crystal & space group & system & method & remark & result \\
\hline
InSbTe₂ & P2₁/m & 2D form, 2 layers thick & rVV10 & - & average nearest-neighbour interatomic distance 3.033 Å; separation of the outermost nuclei along the surface normal 22.35 Å; mean layer spacing 12.82 Å \\
Pt₃S₂TeSe₃ & - & 2D form & r2SCAN meta-GGA & - & average nearest-neighbour interatomic distance 2.458 Å; separation of the outermost nuclei along the surface normal 3.078 Å; lattice parameter a 3.684 Å; lattice parameter b 19.12 Å; average distance between Se and its 3 nearest neighbours 2.521 Å; average distance between Te and its 3 nearest neighbours 2.643 Å \\
Rh-Al compound RhAl₈ & I4/mmm & (100)-oriented surface, film 16.8 angstroms in thickness & r2SCAN meta-GGA & - & average nearest-neighbour interatomic distance 2.688 Å; film thickness (nucleus to nucleus) 15.24 Å; smallest interatomic separation 2.621 Å \\
RbBeI₃ (rubidium beryllium iodide) & C2/m & (001)-oriented surface, film 12.0 angstroms in thickness & HSE06 hybrid DFT & - & average nearest-neighbour interatomic distance 2.661 Å; film thickness (nucleus to nucleus) 9.242 Å; smallest interatomic separation 2.359 Å \\
ScSbTe & I4/mmm & (100) surface, 8.3 Å film & r2SCAN meta-GGA & - & average nearest-neighbour interatomic distance 2.870 Å; film thickness (nucleus to nucleus) 6.935 Å; smallest interatomic separation 2.836 Å \\
SnPo & F4̄3m & (110)-oriented surface, film 7.6 angstroms in thickness & r2SCAN meta-GGA & - & average nearest-neighbour interatomic distance 3.056 Å; film thickness (nucleus to nucleus) 5.188 Å; smallest interatomic separation 3.027 Å \\
Ca₂AgAuAs₂ (calcium silver gold arsenide) & - & thin (112̄0)-oriented layer, approximately 9 Å thick, with Hg on the outermost Ag sites & DFT (PBEsol) & - & average nearest-neighbour interatomic distance 2.679 Å; separation of the outermost nuclei along the surface normal 7.686 Å; first-neighbor distance from a substitutional site to the film's host atoms 2.754 Å \\
Ta-W compound TaW & P1̄ & (100)-oriented surface, film 10.5 angstroms in thickness & r2SCAN meta-GGA & - & average nearest-neighbour interatomic distance 2.671 Å; film thickness (nucleus to nucleus) 9.053 Å; smallest interatomic separation 2.514 Å \\
Co-Cu compound Co₄Cu & - & thin (110)-oriented layer, around 12 Å thick, {210} surface in the parent cubic setting, substitutional Ru on the outermost Co sites & DFT (PBEsol) & - & average nearest-neighbour interatomic distance 2.425 Å; separation of the outermost nuclei along the surface normal 10.91 Å; first-neighbor distance from a substitutional site to the film's host atoms 2.399 Å \\
InBiS2 & P21/m & (010) surface, 11.1 Å film & r2SCAN meta-GGA & - & average nearest-neighbour interatomic distance 2.574 Å; film thickness (nucleus to nucleus) 9.964 Å; smallest interatomic separation 2.438 Å \\
MgIr4 & - & (110) film, about 13 Å thick ({210} on the underlying cubic axes), with Pt for the outermost Ir & DFT (PBEsol) & - & average nearest-neighbour interatomic distance 2.627 Å; separation of the outermost nuclei along the surface normal 11.70 Å; first-neighbor distance from a substitutional site to the film's host atoms 2.571 Å \\
Cr₂RhN (chromium rhodium nitride) & R3m & (112̄0)-oriented surface, film 5.4 angstroms in thickness & r2SCAN meta-GGA & doubtful & average nearest-neighbour interatomic distance 1.979 Å; film thickness (nucleus to nucleus) 4.372 Å; smallest interatomic separation 1.792 Å \\
BaScAuS₃ (barium scandium gold sulfide) & P2₁/m & (010)-oriented surface, film 9.8 angstroms in thickness & HSE06 hybrid DFT & - & average nearest-neighbour interatomic distance 2.530 Å; film thickness (nucleus to nucleus) 10.19 Å; smallest interatomic separation 2.337 Å \\
Ni-Ga-Al compound Ni₂Ga₂Al & - & thin (112̄0)-oriented layer, ~8 Å thick, indexed on the ordered crystal's axes, outermost Al replaced by Si & DFT (PBEsol) & - & average nearest-neighbour interatomic distance 2.365 Å; separation of the outermost nuclei along the surface normal 6.075 Å; first-neighbor distance from a substitutional site to the film's host atoms 2.329 Å \\
RhNbO₄ (rhodium niobium oxide) & I4₁md & (100)-oriented surface, film 10.1 angstroms in thickness & r2SCAN meta-GGA & - & average nearest-neighbour interatomic distance 1.925 Å; film thickness (nucleus to nucleus) 9.473 Å; smallest interatomic separation 1.818 Å \\
Sc₂ZrO (scandium zirconium oxide) & Cmmm & (100)-oriented surface, film 9.5 angstroms in thickness & r2SCAN meta-GGA & - & average nearest-neighbour interatomic distance 2.222 Å; film thickness (nucleus to nucleus) 7.532 Å; smallest interatomic separation 2.165 Å \\
Ca-Sc-Ni-Al compound CaScNi₂Al₄ & Amm2 & (010)-oriented surface, film 8.0 angstroms in thickness & r2SCAN meta-GGA & - & average nearest-neighbour interatomic distance 2.506 Å; film thickness (nucleus to nucleus) 6.595 Å; smallest interatomic separation 2.389 Å \\
Ca-Mg-Ag compound Ca₂MgAg₃ & P3̄m1 & (101̄0)-oriented surface, film 8.7 angstroms in thickness & r2SCAN meta-GGA & - & average nearest-neighbour interatomic distance 2.917 Å; film thickness (nucleus to nucleus) 7.672 Å; smallest interatomic separation 2.791 Å \\
MnP-type palladium monogermanide & - & (110)-oriented surface, film 9.1 angstroms in thickness & r2SCAN meta-GGA & - & average nearest-neighbour interatomic distance 2.454 Å; film thickness (nucleus to nucleus) 8.182 Å; smallest interatomic separation 2.385 Å \\
YAsS & Pnma & (010) surface, 3.8 Å film & DFT (PBEsol) & - & average nearest-neighbour interatomic distance 2.584 Å; film thickness (nucleus to nucleus) 3.058 Å; smallest interatomic separation 2.568 Å \\
Y-Ir compound YIr₃ & C2/m & (100)-oriented surface, film 4.3 angstroms in thickness & r2SCAN meta-GGA & - & average nearest-neighbour interatomic distance 2.598 Å; film thickness (nucleus to nucleus) 2.783 Å; smallest interatomic separation 2.446 Å \\
In₄GaAs₄Sb & Cm & (010)-oriented surface, film 4.3 angstroms in thickness & r2SCAN meta-GGA & - & average nearest-neighbour interatomic distance 2.543 Å; film thickness (nucleus to nucleus) 3.533 Å; smallest interatomic separation 2.393 Å \\
Ta2NbP3 & - & (10-10) film, about 10 Å thick ({11-20} on the underlying hexagonal axes), with Ti for the outermost Ta & DFT (PBEsol) & - & average nearest-neighbour interatomic distance 2.467 Å; separation of the outermost nuclei along the surface normal 8.278 Å; first-neighbor distance from a substitutional site to the film's host atoms 2.411 Å \\
AuAsO₄ & I4̄ & (100)-oriented surface, film 6.0 angstroms in thickness & HSE06 hybrid DFT & - & average nearest-neighbour interatomic distance 1.756 Å; film thickness (nucleus to nucleus) 4.421 Å; smallest interatomic separation 1.687 Å \\